First-principles data

Calculations on a C substitutional on O adjacent to a Cl substitutional on O in monoclinic zirconium dioxide [P21/c] (charge -2, spin 1/2, on the O site with 4 Zr at a mean 2.21 Å and the O site with 3 Zr at a mean 2.09 Å, about C1 symmetry, nucleus: Zr with 7 O at 2.06 to 2.28 Å, 3.11 Å from the atom with the most spin) with r2SCAN on HSE06 geometries yield a Voronoi atomic spin population ρ of 0.180 electrons.
With HSE06, we obtain for Al on Hf's site next to Nb on Hf's site in monoclinic HfO2 [P21/c] (charge +1, spin 1/2, about C1 symmetry, nucleus: Hf with 7 O at 2.03 to 2.28 Å, 2.28 Å from the atom with the most spin) (remark: a lower, rearranged state exists) a Voronoi atomic spin population ρ of -0.011 electrons, a p-orbital spin population in the atom's PAW sphere of -0.001 electrons and an integrated d spin density inside the atomic PAW sphere of -0.010 electrons.
Calculations on a Ta substitutional on Si in 4H-silicon carbide [P63mc] (4H polytype, charge -1, spin 1, on the quasi-cubic site of Si, about C3v symmetry, nucleus: Si with 4 C at 1.88 to 1.90 Å, 4.54 Å from the atom with the most spin, mean of 3 alike) with r2SCAN on HSE06 geometries yield a Voronoi atomic spin population ρ of 0.002 electrons.